First-principles data

According to DFT (r2SCAN), C substituting for Ge (site 1 of 5) in Sn5Ge5Si2 in P3m1 (1 in 15) has a substitution energy of 2.04 eV.
According to hybrid DFT (HSE06), C-site S (SC) (next to 2 Hf and 4 Ta) in Ta4HfC5 in I4/m, #87 (1 out of 15) (remark: doubtful: it includes the strain energy of another functional's geometry) has a substitution energy of 1.46 eV.
According to r²SCAN+rVV10, Co3PtCu4 in P2/m has a density of states within about 0.4 eV of the Fermi energy of 0.656 states/eV per atom, a spin polarisation in the vicinity of the Fermi level of -56.60 % and a maximum local spin moment of 2.003 μB.
At the DFT (r2SCAN) level, Zn3MgSe3Te in P3m1, #156 shows an average volume per atom of 25.1 Å^3/atom.
At the DFT (LDA) level, the (110) surface plane of MoZrO4 in I4_1/amd, #141 (8.8 Å slab) (remark: doubtful: it includes the strain energy of another functional's geometry) shows an E_surf of 1.76 J/m^2.
According to PBEsol+DMFT, the (0001) surface plane of Cu2Ni2Co in P-3m1, #164 (10.2 Å slab) has a highest long-lived on-site d-electron moment in the paramagnetic (PM) phase of 0.996 μB, a largest unscreened (instantaneous) d-shell local moment of 1.665 μB and a m*/m_band of 2.333.
According to hybrid DFT (HSE06), Ca2AgIn in Pmma (remark: doubtful) has a density of states within about 0.2 eV of the Fermi energy of 0.505 states/eV per atom.
According to DFT-PBEsol, a neutral Al vacancy defect (VAl) in AlCa2O4 in I4/mmm, #139 (35 atoms per supercell) has a density of states within about 0.4 eV of the Fermi energy of 0.855 states/eV per atom.
According to DFT (r2SCAN), the (100) surface of RhAg2F8 in C2/m (4.8 Å film) (remark: doubtful) has an E_surf of 0.26 J/m^2.
At the DFT-PBEsol level, a neutral Sb vacancy defect (VSb) (site 1 of 4) in AlIn2PSb2 in Cm, #8 (36 atoms per supercell, pure elements as reference) shows a defect formation energy of 1.87 eV.
At the HSE12s level, the (100) surface plane of NbLaNaKO5 in P4/nmm, #129 (5.8 Å slab) (remark: doubtful: it includes the strain energy of another functional's geometry) shows an E_surf of 0.82 J/m^2.
According to DFT (r2SCAN), the (110) surface of Ba2MgSO6 in Fm-3m (8.2 Å film) has an E_surf of 1.09 J/m^2.
At the hybrid DFT (HSE06) level, the (11-20) surface plane of Ga4InN2As3 in R3m, #160 (5.6 Å slab) (remark: doubtful: the cell's symmetry or starting geometry may have kept it from a lower structure) shows an ionization potential of 5.41 eV.
At the PET-OMAD-S (machine-learned potential) level, Ta3Zr3SiGe2 in P-6, #174 shows an average volume per atom of 17.9 Å^3/atom.
According to DFT (r2SCAN), a neutral O vacancy defect (VO) (next to 1 Cr and 2 Sc) in CrIrSc2O8 in Cmmm, #65 (24 atoms per supercell) has a density of states within about 0.4 eV of the Fermi energy of 0.340 states/eV per atom, a spin polarisation in the vicinity of the Fermi level of -3.12 %, a total magnetization of the cell of 6.096 μB and a maximum local spin moment of 1.772 μB.
At the HISS+SOC level, SbPS4 in C222_1, #20 shows a calculated largest energy gap near the Fermi level of 2.986 eV and a calculated gap between the highest occupied and lowest unoccupied levels of 2.986 eV.
According to hybrid DFT (HSE06), Ba-site Zr (ZrBa) in cubic FeBaO3 (1 out of 8) (remark: doubtful) has a spin polarisation in the vicinity of the Fermi level of 99.96 %.
According to SevenNet-l3i5 (machine-learned potential), PdRh2La2 in P4/mbm, #127 (remark: doubtful: the cell is unstable against strain in DFT) has a single-crystal elastic constant C11 of 87.56 GPa, a single-crystal elastic constant C12 of 113.6 GPa, a single-crystal elastic constant C13 of 70.32 GPa, a single-crystal elastic constant C33 of 115.7 GPa and a single-crystal elastic constant C44 of 11.41 GPa.
According to WC, Br substituting for O in akimotoite (MgSiO3) in R-3 (2.38% Br) has a total magnetization of the cell of 1 μB and a maximum local spin moment of 0.443 μB.
At the r²SCAN+SOC level, Os6TiTa2Mg3 in Cmmm, #65 shows an E_f of -0.20 eV per atom.
At the vdW-DF3-opt2 level, the (001) surface plane of MoV3 in Cmcm, #63 (4.3 Å slab) shows a WF of 4.83 eV.
At the DFT (r2SCAN) level, Pt2YLa2 in P4/mbm, #127 shows a length of lattice vector a of 7.948 Å and a lattice parameter c of 4.143 Å.
At the r²SCAN+D3(BJ) level, Zn3Hg2S3Se2 in R3m, #160 shows a calculated largest energy gap near the Fermi level of 0.386 eV and a calculated gap between the highest occupied and lowest unoccupied levels of 0.386 eV.
At the PET-MAD-S 1.6 (machine-learned potential) level, the (11-20) surface of NaHS in R3m (15.5 Å film) shows an E_surf of 0.29 J/m^2.